Calculated properties

DFT-PBEsol gives a neutral tellurium-site vacancy (VTe) (site 1 of 2) in RhPd3Te6 in R3 (supercell of 30 atoms) a mean outward shift of the defect site's first shell of neighbours of 0.056 Å and a largest shift of a host atom of 0.175 Å.
rVV10 predicts that a neutral lanthanum-site vacancy (VLa) (next to 8 Ge and 8 Pd) in La2Pd4Ge3As in P4mm (30-atom simulation cell, with respect to the elemental phases) (remark: doubtful: it includes the strain energy of another functional's geometry) has a formation energy of 3.99 eV.
DFT-r2SCAN predicts that a neutral rhodium-site vacancy (VRh) in Nb2Ir9Rh in P4/mmm (48-atom simulation cell, with respect to the elemental phases) has a formation energy of 1.43 eV.
DFT-HSE06 predicts that RhPt4Al5(101) surface in P4/m (5.6 Å thick layer) has a theoretical band gap of 0.00 eV.
DFT-r2SCAN gives neutral antisite hafnium on the aluminum sublattice (HfAl) (next to 8 Al and 4 Hf) in HfCr2Al5 in C2/m (supercell of 32 atoms) a mean outward shift of the defect site's first shell of neighbours of 0.034 Å and a largest shift of a host atom of 0.098 Å.
DFT-r2SCAN predicts that an indium-on-gallium substitution (InGa) (8-fold site) in SrLaGa2 in P-1 (substituted fraction x = 1/16) has a lattice constant a of 4.386 Å, a lattice constant b of 6.366 Å, a lattice constant c of 9.129 Å, a mean distance from the doped site to its 2 nearest neighbours of 2.804 Å and a change in volume per atom of 1.099 %.
AM05 gives CoPtF6 in P-31c a formation energy of -1.47 eV per atom.
DFT-HSE06 predicts that AuAsTe(001) surface in P-1 (12.1 Å thick layer) has a density of states within about 0.2 eV of the Fermi level of 0.326 states/eV per atom.
DFT-HSE06 predicts that a lead-on-bismuth substitution (PbBi) in MoBiF6 in R-3 (substituted fraction x = 1/4) (remark: doubtful: it includes the strain energy of another functional's geometry) has a substitution energy of 0.27 eV.
DFT-HSE06 predicts that Cd2V2O7 in C2/m has a theoretical band gap of 4.10 eV.
DFT-r2SCAN predicts that a neutral germanium-site vacancy (VGe) (site 7 of 7) in ordered Ge3.5Si2.5C in R3m (supercell of 42 atoms) has a density of states within about 0.4 eV of the Fermi level of 0.171 states/eV per atom.
PBEsol+DMFT predicts that CoPt3Cu3Ni in C2 has a largest lasting moment of a d shell in the paramagnet of 1.658 μB and a largest instantaneous moment of a d shell of 1.892 μB.
PBEsol+DMFT gives a gallium-on-vanadium substitution (Ga(V)) in MoVSe4 in P-3m1 (substituted fraction x = 1/6) a largest lasting moment of a d shell in the paramagnet of 0.693 μB and a largest instantaneous moment of a d shell of 1.907 μB.
DFT-r2SCAN gives LaPtRhGe2 in P4/nmm a lattice constant a of 4.304 Å, a lattice constant c of 10.26 Å, a density of 10.18 g/cm³, a mean distance to the nearest neighbour of 2.664 Å and a shortest distance between two atoms of 2.499 Å.
DFT-r2SCAN predicts that MgRh2(10-10) surface in P63/mmc (13.2 Å thick layer) has a surface energy of 1.72 J/m².
DFT-PBEsol predicts that TiTa6Nb2(0001) surface in P-3m1 (17.0 Å thick layer) has a density of states within about 0.2 eV of the Fermi level of 1.503 states/eV per atom.
DFT-PBEsol predicts that MnCo3(100) surface in I4/mmm (8.6 Å thick layer) (remark: doubtful) has a work function of 4.71 eV.
HISS gives AgCdInS3(010) surface in Cm (8.1 Å thick layer) (remark: doubtful: it includes the strain energy of another functional's geometry) a surface energy of 0.41 J/m².
DFT-PBEsol gives a neutral F vacancy in SrCuF4 in I4/mcm (24-atom cell) a theoretical widest gap near the Fermi level of 2.067 eV and a theoretical gap between filled and empty levels of 0.000 eV.
optB88-vdW predicts that a neutral germanium-site vacancy (VGe) (site 3 of 14) in ordered Sn0.0625Ge0.875Si0.0625 in P3m1 (64-atom simulation cell, with respect to the elemental phases) (remark: doubtful: it includes the strain energy of another functional's geometry) has a formation energy of 1.15 eV.
HISS gives the (110) surface of Cd2SnO4 in Pbam (9.7 Å film) an electron affinity of 4.15 eV.
TASK predicts that K2LiSb in Cmcm has a theoretical band gap of 2.58 eV.
r²SCAN+D3(BJ) gives MgLuAlO4(11-20) surface in R3m (5.0 Å thick layer) a surface energy of 1.62 J/m².
vdW-DF2 predicts that a neutral zinc-site vacancy (VZn) in WPt6Zn in P4/mmm (supercell of 32 atoms) has a density of states within about 0.4 eV of the Fermi level of 0.730 states/eV per atom.